First-principles data

Pd15ReSe32(001) surface [P-1] / DFT (r2SCAN) / surface energy γ: 0.39 J/m²
ordered TiGa1.5Al0.5 [Cmmm] / DFT (r2SCAN) / adsorption energy E_ads of H at the r2SCAN level: -0.09 eV / OH adsorption energy (r2SCAN): -0.926 eV / r2SCAN adsorption energy of H relative to that of OH: 0.84 eV
hexagonal Ga2S3 [P61] / DFT (r2SCAN) / high-frequency dielectric constant ε∞ (r2SCAN): 5.46 [measured: Ga2S3 (γ, F-43m): electronic permittivity = 5.8 (298 K, infrared reflectivity)]
ScNiGa5 [P4/mmm], (112) surface / RPBE (remark: relaxed again to a volume 8% larger than its try's) / oxygen adsorption energy calculated with the RPBE functional: -0.61 eV / ΔE_CO* (RPBE): -1.12 eV / RPBE adsorption energy of O relative to that of CO: 0.51 eV
Nb5N6 [P63/mcm] / DFT (r2SCAN) / mass density: 7.45 g/cm³ / energy of cohesion: 6.82 eV/atom / N(EF): 0.409 per eV per atom
BaTaO2N [P4/mmm] / hybrid DFT (HSE06) / volume per atom: 13.7 Å³/atom
Y3Cu2Al7(01-12) surface [R-3m] / DFT (r2SCAN) / work function Φ: 3.79 eV
Sc2Ti2O7 [C2/m] / hybrid DFT (HSE06) / E_form of the lowest-energy stoichiometric antisite pair: 1.40 eV
cubic YSn3 / DFT (r2SCAN) / volume per atom: 25.9 Å³/atom
MnRh6In5 [Cmmm] / r2SCAN, from the Fermi surface / average Drude plasma frequency: 3.18 eV
CaVO2 [R-3m], (10-14) surface / r2SCAN+U (remark: with the H2O split) / cation-site H2O adsorption energy: -1.04 eV / adsorption energy difference (H2O minus NH3) at a metal or metalloid cation site: -0.36 eV
InSb2Te4 [R-3m], compare: mixture / DFT-PBEsol / V_PBEsol: 30.60 Å³/atom / energy of formation ΔEf (GGA-PBEsol): -0.154 eV/atom